Relaxed structures from a DFT study of these cases:
- MoCl5 adsorbed on a full inhibitor layer of aniline (bound by aniline + OH* → C6H6N* + H2O; 3.8 per nm²) on a disordered RuO2 layer on Ru(0001), with 3.8 OH per nm² (a model of ruthenium's native oxide)
- the reaction MoCl5 → MoCl4* + Cl* at a full inhibitor layer of aniline (bound by aniline + OH* → C6H6N* + H2O; 3.8 per nm²) on a disordered RuO2 layer on Ru(0001), with 3.8 OH per nm² (a model of ruthenium's native oxide)
- the reaction [C6H6N]* + MoCl5 → Cl* + [C6H6N]MoCl4 at a full inhibitor layer of aniline (bound by aniline + OH* → C6H6N* + H2O; 3.8 per nm²) on a disordered RuO2 layer on Ru(0001), with 3.8 OH per nm² (a model of ruthenium's native oxide)
- MoCl5 adsorbed on a full inhibitor layer of aniline (bound by aniline + OH* → C6H6N* + H2O; 3.8 per nm²), less one molecule per cell, on a disordered RuO2 layer on Ru(0001), with 3.8 OH per nm² (a model of ruthenium's native oxide)
- the reaction MoCl5 → MoCl4* + Cl* at a full inhibitor layer of aniline (bound by aniline + OH* → C6H6N* + H2O; 3.8 per nm²), less one molecule per cell, on a disordered RuO2 layer on Ru(0001), with 3.8 OH per nm² (a model of ruthenium's native oxide)

They can include metastable forms and reference structures, such as a clean host or a free molecule. Learned potentials proposed many of the starting structures, and made any amorphous part.

A slab (C36Cl5H36MoN6O29Ru91, net moment 1 μB), relaxed in r2SCAN+rVV10 with the first 25 atoms held:
204
Lattice="13.485 0 0 -6.7425 11.6784 0 0 0 30" pbc="T T F"
Ru 1.348 0.779 6
Ru 4.045 0.779 6
Ru 6.742 0.779 6
Ru 9.439 0.779 6
Ru 12.136 0.779 6
Ru 0 3.114 6
Ru 2.697 3.114 6
Ru 5.394 3.114 6
Ru 8.091 3.114 6
Ru 10.788 3.114 6
Ru -1.349 5.45 6
Ru 1.348 5.45 6
Ru 4.045 5.45 6
Ru 6.742 5.45 6
Ru 9.439 5.45 6
Ru -2.697 7.786 6
Ru 0 7.786 6
Ru 2.697 7.786 6
Ru 5.394 7.786 6
Ru 8.091 7.786 6
Ru -4.046 10.121 6
Ru -1.349 10.121 6
Ru 1.348 10.121 6
Ru 4.045 10.121 6
Ru 6.742 10.121 6
Ru 5.379 1.556 8.044
Ru -1.352 3.902 8.036
Ru 1.339 3.898 8.019
Ru 4.033 3.9 8.044
Ru 6.743 3.872 8.037
Ru 9.425 3.879 8.012
Ru -2.678 6.23 8.026
Ru -0.024 6.248 8.033
Ru 2.725 6.241 8.043
Ru 8.085 6.248 8.047
Ru -1.355 8.568 8.046
Ru 1.356 8.571 8.031
Ru 6.745 8.556 8.028
Ru -5.378 10.918 8.041
Ru -2.705 10.906 8.038
Ru 0.005 1.542 8.073
Ru 8.1 1.545 8.077
Ru 10.798 1.535 8.059
Ru 2.68 1.561 8.078
Ru 5.405 6.226 8.06
Ru -4.044 8.552 8.058
Ru 4.081 8.589 8.087
Ru -0.004 10.895 8.055
Ru 2.711 10.873 8.077
Ru 5.392 10.916 8.068
Ru 9.448 5.438 10.031
Ru 1.334 5.52 10.016
Ru 6.68 0.757 10.121
Ru 5.448 3.07 10.103
Ru 10.705 3.057 10.053
Ru -0.047 3.187 10.067
Ru 2.575 3.165 10.138
Ru 6.781 5.369 10.087
Ru 4.09 5.469 10.131
Ru -2.697 7.727 10.109
Ru -0.018 7.806 10.099
Ru 2.772 7.794 10.109
Ru 1.251 10.042 10.13
Ru -3.97 10.075 10.116
Ru -1.305 10.148 10.133
Ru 6.816 10.21 10.051
Ru 1.328 0.82 10.19
Ru 9.462 0.828 10.175
Ru 4.028 0.871 10.163
Ru 12.181 0.851 10.215
Ru 8.095 3.018 10.187
Ru -1.309 5.455 10.19
Ru 5.427 7.704 10.186
Ru 8.157 7.783 10.162
Ru 4.231 10.076 10.286
O 2.576 10.756 11.4
O 9.474 2.384 11.61
O -0.735 4.241 11.754
O 9.527 5.104 11.933
O -2.899 9.839 11.882
O 6.499 0.756 12.046
O 1.142 6.025 11.973
O 4.016 1.387 12.08
O 2.221 3.411 12.101
O 6.91 4.856 12.096
O 2.942 7.964 12.09
O 1.323 1.01 12.243
O 12.006 1.245 12.165
O 4.047 5.348 12.241
O 5.616 7.466 12.156
O 8.386 7.624 12.205
Ru 6.812 8.972 12.249
O 5.062 10.016 12.231
Ru 4.15 3.335 12.303
Ru 6.482 11.453 12.387
Ru -3.89 11.556 12.434
Ru 6.66 2.741 12.457
Ru -0.325 7.421 12.607
Ru 1.594 9.341 12.626
Ru -2.172 5.453 12.749
Ru -3.049 7.994 12.692
Ru -0.934 10.493 12.728
O -5.453 10.335 12.918
Ru 0.854 4.473 13.116
Ru 8.216 5.79 13.252
Ru 5.7 5.908 13.343
Ru 2.595 6.397 13.253
O -1.412 8.686 13.511
Ru 9.103 2.975 13.566
O 5.386 3.797 13.706
O 10.929 3.785 13.672
O 0.662 10.583 13.684
H 7.716 0.861 13.811
O -0.543 5.793 13.775
O 1.194 7.813 13.793
O 0.115 2.973 13.905
O -3.444 6.467 13.866
H 4.384 7.953 13.961
N -2.538 11.288 13.999
N 7.481 1.817 14.109
O 10.126 1.535 14.182
Ru 11.967 2.105 14.162
H 4.573 0.516 14.292
H -4.404 9.335 14.33
N 12.558 0.11 14.402
N 4.269 7.017 14.36
H 4.944 11.255 14.378
H 3.031 4.102 14.462
O 8.332 4.311 14.547
O 7.012 6.683 14.483
N 2.272 4.781 14.568
C -3.629 9.372 15.09
C -2.731 10.446 15.119
H 1.198 1.344 15.411
C 7.205 1.761 15.499
C 6.609 11.335 15.473
H 5.998 3.526 15.615
H 10.401 4.543 15.586
H 2.795 8.833 15.56
H 1.666 11.668 15.709
H 0.621 6.513 15.795
C 4.107 7.14 15.769
H 5.459 9.537 15.759
C 0.944 0.425 15.93
C 1.86 4.759 15.92
N 12 2.408 16.066
H -4.352 7.634 16.086
C -3.644 8.453 16.134
C 6.29 10.136 16.117
C 7.794 0.715 16.228
C 6.43 2.711 16.171
C -1.917 10.625 16.238
H 3.034 3.004 16.339
H 5.376 5.488 16.275
C 3.288 8.161 16.258
H -1.235 11.466 16.273
C 0.981 5.715 16.432
H -0.905 1.708 16.535
C 10.578 4.312 16.623
C 2.336 3.733 16.744
C 4.716 6.258 16.655
C 11.442 3.249 16.971
C 1.625 0.031 17.073
C -2.782 8.594 17.21
H 9.256 5.815 17.34
C -1.935 9.7 17.269
C 6.983 9.749 17.252
H 2.439 0.641 17.448
C 6.216 2.589 17.537
C 7.595 0.62 17.596
C 9.958 5.038 17.617
C 3.069 8.286 17.619
C -5.478 10.547 17.749
C 0.59 5.634 17.759
H 6.697 8.835 17.761
H 5.596 3.322 18.041
C 4.494 6.394 18.022
H -2.787 7.868 18.014
H 2.425 9.07 17.997
C 1.935 3.662 18.069
H -1.274 9.841 18.117
H -0.088 6.381 18.157
H 1.318 11.496 18.155
C 6.796 1.548 18.256
C 11.729 3.019 18.342
Cl 4.146 11.536 18.266
C 3.667 7.399 18.508
H -1.059 2.235 18.614
C 1.063 4.616 18.582
H 2.304 2.867 18.706
H 4.973 5.709 18.711
H -4.961 10.268 18.657
C 10.213 4.773 18.965
H 6.638 1.459 19.324
C 11.119 3.771 19.32
H 0.752 4.563 19.618
H 3.488 7.504 19.571
H 9.71 5.347 19.734
H 11.339 3.567 20.361
Cl -0.317 0.623 20.492
Cl 2.183 10.19 20.501
Mo 4.313 11.228 20.5
Cl 5.279 9.337 21.241
Cl 10.266 1.116 21.913

A slab (C36Cl5H36MoN6O29Ru91, net moment 0.6 μB), relaxed in r2SCAN+rVV10 with the first 25 atoms held:
204
Lattice="13.485 0 0 -6.7425 11.6784 0 0 0 30" pbc="T T F"
Ru 1.348 0.779 6
Ru 4.045 0.779 6
Ru 6.742 0.779 6
Ru 9.439 0.779 6
Ru 12.136 0.779 6
Ru 0 3.114 6
Ru 2.697 3.114 6
Ru 5.394 3.114 6
Ru 8.091 3.114 6
Ru 10.788 3.114 6
Ru -1.349 5.45 6
Ru 1.348 5.45 6
Ru 4.045 5.45 6
Ru 6.742 5.45 6
Ru 9.439 5.45 6
Ru -2.697 7.786 6
Ru 0 7.786 6
Ru 2.697 7.786 6
Ru 5.394 7.786 6
Ru 8.091 7.786 6
Ru -4.046 10.121 6
Ru -1.349 10.121 6
Ru 1.348 10.121 6
Ru 4.045 10.121 6
Ru 6.742 10.121 6
Ru 5.38 1.556 8.045
Ru -1.352 3.902 8.037
Ru 1.339 3.898 8.019
Ru 4.033 3.9 8.043
Ru 6.743 3.873 8.037
Ru 9.425 3.879 8.012
Ru -2.678 6.231 8.027
Ru -0.024 6.247 8.033
Ru 2.724 6.241 8.042
Ru 8.085 6.248 8.047
Ru -1.355 8.568 8.047
Ru 1.355 8.57 8.031
Ru 6.744 8.557 8.03
Ru -5.378 10.917 8.04
Ru -2.705 10.905 8.039
Ru 0.003 1.542 8.073
Ru 8.099 1.545 8.078
Ru 10.797 1.535 8.058
Ru 2.679 1.562 8.076
Ru 5.405 6.226 8.06
Ru -4.044 8.552 8.059
Ru 4.082 8.589 8.086
Ru -0.004 10.894 8.055
Ru 2.711 10.874 8.079
Ru 5.392 10.916 8.069
Ru 9.448 5.439 10.031
Ru 1.335 5.52 10.015
Ru 6.681 0.755 10.122
Ru 5.449 3.07 10.103
Ru 10.705 3.057 10.053
Ru -0.048 3.187 10.068
Ru 2.575 3.165 10.138
Ru 6.781 5.369 10.087
Ru 4.09 5.467 10.13
Ru -2.699 7.729 10.113
Ru -0.016 7.804 10.101
Ru 2.771 7.793 10.106
Ru 1.25 10.041 10.129
Ru -3.969 10.074 10.117
Ru -1.305 10.147 10.133
Ru 6.816 10.213 10.055
Ru 1.324 0.822 10.184
Ru 9.462 0.828 10.175
Ru 4.028 0.87 10.158
Ru 12.18 0.85 10.217
Ru 8.092 3.018 10.187
Ru -1.31 5.457 10.19
Ru 5.425 7.704 10.186
Ru 8.156 7.784 10.162
Ru 4.23 10.076 10.286
O 2.574 10.752 11.404
O 9.473 2.386 11.609
O -0.733 4.241 11.753
O 9.526 5.103 11.933
O -2.915 9.858 11.889
O 1.145 6.025 11.974
O 6.492 0.75 12.051
O 4.011 1.385 12.075
O 2.218 3.408 12.101
O 6.909 4.854 12.098
O 2.939 7.964 12.087
O 1.308 1.009 12.237
O 11.995 1.244 12.167
O 4.046 5.347 12.241
O 5.614 7.464 12.156
O 8.378 7.625 12.207
O 5.054 10.014 12.233
Ru 4.149 3.334 12.3
Ru 6.806 8.973 12.25
Ru 6.47 11.451 12.391
Ru -3.902 11.564 12.443
Ru 6.657 2.741 12.456
Ru -0.319 7.423 12.608
Ru 1.597 9.34 12.629
Ru -2.172 5.457 12.744
Ru -3.059 8.006 12.692
Ru -0.933 10.514 12.736
O -5.464 10.335 12.927
Ru 0.854 4.474 13.114
Ru 8.214 5.791 13.253
Ru 5.698 5.905 13.344
Ru 2.598 6.396 13.254
O -1.415 8.691 13.495
Ru 9.105 2.981 13.565
O 5.382 3.791 13.707
O 10.931 3.79 13.671
O 0.65 10.566 13.699
H 7.722 0.866 13.809
O -0.543 5.795 13.774
O 1.197 7.812 13.8
O 0.117 2.97 13.902
O -3.443 6.472 13.858
H 4.383 7.951 13.967
N -2.547 11.299 14.008
N 7.484 1.819 14.107
O 10.124 1.546 14.191
Ru 11.968 2.111 14.163
H 4.558 0.528 14.305
H -4.407 9.34 14.333
N 12.552 0.116 14.408
N 4.269 7.014 14.364
H 4.936 11.264 14.386
H 3.032 4.095 14.455
O 7.01 6.682 14.485
O 8.329 4.312 14.551
N 2.275 4.776 14.565
C -3.631 9.376 15.092
C -2.735 10.451 15.124
H 1.19 1.345 15.433
C 7.206 1.76 15.497
C 6.6 11.335 15.478
H 5.995 3.52 15.612
H 10.394 4.548 15.58
H 2.826 8.848 15.573
H 5.451 9.535 15.745
H 1.668 11.666 15.706
H 0.64 6.516 15.795
C 4.111 7.134 15.773
C 0.934 0.422 15.945
C 1.869 4.756 15.917
N 12.008 2.425 16.067
H -4.351 7.635 16.084
C -3.644 8.454 16.133
C 6.28 10.131 16.111
C 7.797 0.714 16.225
C 6.428 2.707 16.169
C -1.919 10.627 16.243
H 3.031 2.992 16.332
H 5.354 5.46 16.271
C 3.31 8.166 16.268
H -1.238 11.468 16.278
C 0.999 5.718 16.432
H -0.897 1.728 16.539
C 10.579 4.326 16.617
C 2.341 3.727 16.74
C 4.708 6.24 16.655
C 11.451 3.271 16.967
C 1.609 0.021 17.089
C -2.781 8.592 17.209
C 6.968 9.736 17.246
H 9.25 5.823 17.33
C -1.935 9.699 17.27
H 2.419 0.63 17.473
C 6.216 2.584 17.535
C 7.601 0.62 17.594
C 9.96 5.055 17.61
C 3.101 8.294 17.63
H 6.68 8.819 17.748
C 0.617 5.644 17.763
C -5.496 10.533 17.754
H 5.592 3.315 18.039
C 4.494 6.377 18.022
H -2.784 7.863 18.01
H 2.474 9.09 18.013
C 1.948 3.661 18.068
H -1.273 9.837 18.118
H -0.052 6.397 18.163
H 1.327 11.498 18.153
Cl 4.17 11.568 18.248
C 6.8 1.546 18.254
C -1.737 3.054 18.339
C 3.689 7.396 18.515
H -1.035 2.275 18.613
C 1.088 4.625 18.584
H 2.314 2.864 18.704
H 4.963 5.68 18.708
H -4.986 10.248 18.665
C 10.224 4.802 18.958
H 6.642 1.458 19.323
C 11.141 3.811 19.315
H 0.785 4.577 19.623
H 3.519 7.503 19.579
H 9.722 5.377 19.727
H 11.369 3.617 20.356
Cl -0.269 0.645 20.458
Cl 2.221 10.229 20.497
Mo 4.353 11.266 20.482
Cl 5.314 9.371 21.223
Cl 10.321 1.161 21.894

A slab (C36Cl5H36MoN6O29Ru91, net moment 1.5 μB), relaxed in r2SCAN+rVV10 with the first 25 atoms held:
204
Lattice="13.485 0 0 -6.7425 11.6784 0 0 0 30" pbc="T T F"
Ru 1.348 0.779 6
Ru 4.045 0.779 6
Ru 6.742 0.779 6
Ru 9.439 0.779 6
Ru 12.136 0.779 6
Ru 0 3.114 6
Ru 2.697 3.114 6
Ru 5.394 3.114 6
Ru 8.091 3.114 6
Ru 10.788 3.114 6
Ru -1.349 5.45 6
Ru 1.348 5.45 6
Ru 4.045 5.45 6
Ru 6.742 5.45 6
Ru 9.439 5.45 6
Ru -2.697 7.786 6
Ru 0 7.786 6
Ru 2.697 7.786 6
Ru 5.394 7.786 6
Ru 8.091 7.786 6
Ru -4.046 10.121 6
Ru -1.349 10.121 6
Ru 1.348 10.121 6
Ru 4.045 10.121 6
Ru 6.742 10.121 6
Ru 5.386 1.566 8.033
Ru -1.355 3.907 8.046
Ru 1.343 3.902 8.027
Ru 9.427 3.887 8.038
Ru -2.679 6.213 8.048
Ru -0.032 6.238 8.05
Ru 2.713 6.226 8.035
Ru -4.046 8.546 8.042
Ru -1.353 8.563 8.036
Ru 1.338 8.573 8.012
Ru 6.747 8.558 8.011
Ru -5.377 10.917 8.036
Ru -2.716 10.897 8.03
Ru -0.011 10.905 8.047
Ru 0.009 1.54 8.071
Ru 10.782 1.541 8.082
Ru 2.681 1.563 8.071
Ru 8.094 1.553 8.08
Ru 4.044 3.888 8.05
Ru 6.745 3.897 8.067
Ru 5.41 6.212 8.069
Ru 8.071 6.231 8.076
Ru 4.069 8.598 8.055
Ru 2.715 10.899 8.092
Ru 5.386 10.917 8.052
Ru 1.341 5.517 10.048
Ru 2.74 7.803 10.04
Ru 6.812 10.227 10.028
Ru 6.684 0.756 10.109
Ru 4.051 0.858 10.139
Ru 5.376 3.095 10.109
Ru 8.13 3.062 10.138
Ru 10.758 3.103 10.07
Ru -0.018 3.173 10.058
Ru 9.405 5.411 10.078
Ru 4.067 5.461 10.127
Ru -2.701 7.724 10.085
Ru 5.395 7.719 10.119
Ru -0.008 7.8 10.094
Ru 8.158 7.774 10.145
Ru 1.245 10.038 10.104
Ru -3.999 10.064 10.1
Ru -1.319 10.125 10.119
Ru 1.337 0.806 10.19
Ru 12.165 0.843 10.188
Ru 9.426 0.88 10.236
Ru 2.591 3.132 10.155
Ru 6.739 5.411 10.195
Ru -1.31 5.487 10.312
Ru 4.23 10.088 10.261
O 2.567 10.767 11.38
O -0.843 4.053 11.721
O -2.765 9.761 11.817
O 8.83 2.23 11.924
O 6.619 0.446 12.031
O 4.092 1.294 12.042
O 9.353 5.007 11.999
O 5.49 7.564 12.047
O 2.933 8.033 11.96
O 12.078 1.212 12.13
O 2.157 3.366 12.114
O 1.232 5.874 12.053
O 1.417 0.953 12.245
O 8.414 7.629 12.184
Ru 6.815 8.955 12.204
O 5.097 10.047 12.201
Ru 4.064 3.267 12.309
O 3.99 5.318 12.272
O 6.629 5.282 12.318
Ru 6.57 11.431 12.341
Ru -3.813 11.456 12.422
Ru -0.29 7.243 12.568
Ru -2.993 7.89 12.616
Ru 1.591 9.336 12.57
Ru -0.875 10.335 12.705
Ru 7.052 2.133 12.836
Ru -2.309 5.193 12.825
O -5.383 10.245 12.86
Ru 0.713 4.288 13.136
Ru 2.735 6.537 13.247
Ru 8.203 5.914 13.27
O 5.492 2.917 13.389
Ru 5.255 6.284 13.463
O -1.385 8.521 13.458
H 4.19 8.475 13.581
O 1.233 7.782 13.719
O 10.797 3.51 13.813
O -0.639 5.631 13.753
O -3.411 6.422 13.834
O 0.654 10.413 13.781
O 0.023 2.864 14
N -2.405 11.136 13.959
O 10.271 1.075 14.074
Ru 9.059 2.583 14.147
Ru 11.972 1.822 14.188
H 4.696 0.37 14.251
N 4.039 7.743 14.285
H 3.548 10.272 14.393
N 6.109 11.606 14.394
H 7.801 0.373 14.459
H 2.856 4.216 14.513
O 8.015 4.342 14.54
N 2.125 4.929 14.515
O 6.929 6.828 14.522
H 5.343 10.949 14.547
H -4.567 9.644 14.645
H 1.627 1.307 14.669
N 7.453 1.322 14.651
C -2.571 10.297 15.103
C -3.729 9.563 15.322
Cl 5.053 4.966 15.443
C 3.601 9.813 15.38
C -6.44 11.479 15.441
C 1.415 0.643 15.499
H 5.142 2.563 15.457
C 3.816 8.43 15.496
H 0.856 7.076 15.621
H -0.569 10.634 15.757
C 6.796 1.293 15.909
H -1.376 4.553 15.922
C 1.804 5.158 15.882
Mo 7.446 5.534 15.951
C -1.511 10.178 15.998
N 12.155 1.88 16.119
C 5.628 1.972 16.214
C 1.204 6.335 16.327
H 10.137 0.005 16.384
Cl 9.378 2.655 16.392
H 5.972 9.905 16.448
H 12.201 0.933 16.49
H 2.627 3.272 16.462
C -3.858 8.842 16.498
C 3.486 10.609 16.506
C 6.782 10.617 16.512
C 2.199 0.657 16.637
Cl 9.577 5.893 16.588
H 3.086 1.268 16.66
H -4.795 8.351 16.701
H 1.515 11.596 16.65
C 2.205 4.203 16.82
C 3.814 7.847 16.76
C 7.396 0.511 16.906
C -1.295 4.159 16.927
H 3.963 6.784 16.869
C -1.2 2.77 17.125
C -1.644 9.444 17.162
Cl 6.71 7.343 17.351
C -2.836 8.79 17.433
C 5.124 1.932 17.512
C 1.123 6.584 17.689
C -5.934 10.68 17.665
C -4.859 11.554 17.741
H 4.263 2.539 17.758
C 3.518 10.026 17.77
Cl 7.031 4.332 17.884
H -1.49 6.048 17.882
C 3.662 8.65 17.884
H -0.809 9.397 17.852
C -1.371 4.983 18.03
H 0.696 7.524 18.021
C 6.882 0.461 18.186
C 2.112 4.456 18.178
C -1.085 2.252 18.441
H -2.974 8.228 18.35
C 5.741 1.189 18.503
H 7.32 10.009 18.485
H 12.506 1.18 18.57
C 1.596 5.669 18.619
H -4.234 11.589 18.626
H 3.438 10.647 18.656
H 2.447 3.71 18.89
H 3.689 8.183 18.861
H 0.634 11.531 18.934
C -1.318 4.468 19.323
H 5.346 1.187 19.512
C -1.153 3.097 19.525
H 1.54 5.884 19.679
H -1.399 5.135 20.173
H -1.094 2.695 20.529

A slab (C30ClH30N5O29Ru91, net moment 2.8 μB), relaxed in r2SCAN+rVV10 with the first 25 atoms held:
186
Lattice="13.485 0 0 -6.7425 11.6784 0 0 0 30" pbc="T T F"
Ru 1.348 0.779 6
Ru 4.045 0.779 6
Ru 6.742 0.779 6
Ru 9.439 0.779 6
Ru 12.136 0.779 6
Ru 0 3.114 6
Ru 2.697 3.114 6
Ru 5.394 3.114 6
Ru 8.091 3.114 6
Ru 10.788 3.114 6
Ru -1.349 5.45 6
Ru 1.348 5.45 6
Ru 4.045 5.45 6
Ru 6.742 5.45 6
Ru 9.439 5.45 6
Ru -2.697 7.786 6
Ru 0 7.786 6
Ru 2.697 7.786 6
Ru 5.394 7.786 6
Ru 8.091 7.786 6
Ru -4.046 10.121 6
Ru -1.349 10.121 6
Ru 1.348 10.121 6
Ru 4.045 10.121 6
Ru 6.742 10.121 6
Ru 1.348 3.891 8.033
Ru 6.741 3.871 8.026
Ru 9.421 3.877 8.032
Ru -2.671 6.231 8.022
Ru -0.024 6.243 8.033
Ru 2.716 6.242 8.041
Ru 5.392 6.235 8.042
Ru 8.089 6.253 8.03
Ru -1.352 8.567 8.042
Ru 1.353 8.571 8.029
Ru 6.743 8.558 8.019
Ru -5.376 10.917 8.037
Ru -2.709 10.909 8.039
Ru 0.011 1.544 8.065
Ru 8.095 1.537 8.075
Ru 10.787 1.535 8.066
Ru 2.686 1.568 8.083
Ru 5.384 1.557 8.051
Ru -1.357 3.897 8.053
Ru 4.037 3.894 8.073
Ru -4.041 8.553 8.054
Ru 4.074 8.59 8.087
Ru -0.009 10.904 8.059
Ru 2.71 10.875 8.082
Ru 5.385 10.908 8.064
Ru 6.76 5.383 10.032
Ru 9.439 5.442 10.011
Ru 1.33 5.512 10.024
Ru 6.819 10.193 10.035
Ru 6.682 0.775 10.143
Ru 5.429 3.089 10.111
Ru 10.696 3.054 10.077
Ru -0.038 3.171 10.073
Ru 4.073 5.467 10.121
Ru -2.701 7.72 10.104
Ru -0.015 7.802 10.1
Ru 2.759 7.789 10.114
Ru 1.242 10.041 10.129
Ru -3.971 10.066 10.115
Ru -1.31 10.149 10.13
Ru 1.334 0.804 10.184
Ru 9.449 0.842 10.201
Ru 12.181 0.842 10.163
Ru 4.041 0.863 10.164
Ru 8.091 3.037 10.15
Ru 2.594 3.163 10.188
Ru -1.308 5.466 10.215
Ru 5.413 7.706 10.184
Ru 8.155 7.783 10.153
Ru 4.228 10.074 10.284
O 2.568 10.729 11.396
O 9.367 2.343 11.679
O -0.767 4.18 11.742
O 9.463 5.071 11.894
O -2.902 9.789 11.875
O 6.803 4.912 11.976
O 1.124 5.921 11.993
O 6.563 0.801 12.066
O 4.069 1.319 12.095
O 12.129 1.261 12.103
O 2.933 7.897 12.094
O 1.378 0.953 12.245
O 2.24 3.35 12.151
O 4.03 5.269 12.231
O 5.586 7.468 12.152
O 8.381 7.612 12.196
Ru 6.81 8.951 12.22
O 5.08 10.02 12.214
Ru 4.191 3.235 12.377
Ru 6.543 11.427 12.365
Ru -3.847 11.502 12.466
Ru -0.336 7.349 12.584
Ru 1.585 9.271 12.598
Ru -2.233 5.393 12.709
Ru -3.07 7.943 12.692
Ru -0.936 10.437 12.71
Ru 6.795 2.716 12.878
O -5.434 10.277 12.923
Ru 8.143 5.755 13.142
Ru 0.786 4.384 13.163
Ru 5.663 5.888 13.297
Ru 2.58 6.322 13.255
O -1.411 8.628 13.483
O 10.898 3.735 13.622
O -0.606 5.734 13.749
O 0.656 10.505 13.677
Ru 9.413 2.483 13.777
O 5.398 3.821 13.773
O -3.501 6.384 13.83
O 1.181 7.742 13.776
H 7.677 0.549 13.94
O 10.22 0.795 13.868
Ru 11.771 1.971 13.936
O 8.033 3.941 13.892
O -0.013 2.905 13.997
H 4.339 7.919 13.962
N -2.515 11.193 14.032
N 7.577 1.518 14.284
H -4.446 9.301 14.342
N 12.647 0.08 14.359
H 4.607 0.407 14.353
N 4.254 6.981 14.361
H 5.078 11.165 14.416
H 2.955 4.041 14.515
O 7.044 6.588 14.452
N 2.209 4.737 14.599
H 1.357 1.42 15.075
C -3.663 9.287 15.093
C -2.714 10.316 15.128
C 6.729 11.496 15.464
H 5.866 3.1 15.641
H 2.971 8.889 15.646
C 1.118 0.594 15.735
C 7.267 1.481 15.668
H 0.573 6.545 15.735
C 4.162 7.102 15.77
Cl 10.579 2.509 16.002
C 1.808 4.797 15.951
H 1.891 11.536 15.991
H 9.023 7.566 16.075
C -3.719 8.352 16.124
H 5.523 9.826 16.1
H 5.32 5.349 16.191
C -1.862 10.42 16.229
C 6.351 2.353 16.254
C 3.458 8.181 16.313
C 6.395 10.436 16.317
H -1.127 11.214 16.262
C 0.932 5.781 16.411
C 7.908 0.515 16.455
H 2.973 3.068 16.457
C 4.754 6.17 16.617
C 2.279 3.818 16.828
C 1.875 0.319 16.864
H 2.755 0.915 17.079
C -2.838 8.432 17.19
C -1.921 9.48 17.244
C 7.158 10.176 17.443
C 6.062 2.243 17.61
C 0.527 5.759 17.736
C 3.359 8.327 17.688
C -5.214 10.962 17.725
C 7.624 0.428 17.808
C 4.645 6.321 17.993
H -2.875 7.694 17.983
H 5.338 2.918 18.053
C 1.862 3.802 18.148
H -0.157 6.523 18.088
H 2.811 9.167 18.098
H 6.882 9.355 18.094
H -1.233 9.566 18.079
C 6.694 1.284 18.392
H 1.391 11.364 18.412
C 3.95 7.395 18.535
C 0.981 4.774 18.608
H 5.114 5.594 18.646
H -4.607 10.755 18.597
H 2.22 3.026 18.816
H 6.471 1.206 19.449
H 0.649 4.763 19.638
H 3.869 7.506 19.609
